Simulation summary

HfMo3Se2Te6 (space group P3m1); HSE06; density of states within about 0.4 eV of the Fermi level 0.130 states/eV per atom
Pd6AlBi (space group Amm2); LDA; density of states within about 0.4 eV of the Fermi level 0.462 states/eV per atom
Ti8C2N3 (space group C2/m), at 12 GPa; HSE06; density of states within about 0.4 eV of the Fermi level 0.355 states/eV per atom
RuMn (space group P4/mmm); rMS-RPBEl; density of states within about 0.4 eV of the Fermi level 1.128 states/eV per atom; largest spin moment on one atom 2.430 μB